The recoil ejection of Br from the surface of (110)-oriented copper with 8.4 × 10¹⁴ bromine atoms/cm² added to its bare surface (Br recoil perpendicular to and away from the surface, outermost site, 2 Br–Cu surface bonds, cell area 0.72 nm², 0 K) was studied in r2SCAN molecular dynamics (remark: not checked against measurements), where its outward E_kin of Br after escape (estimate for 4.441 eV recoil) equals 1.25 eV.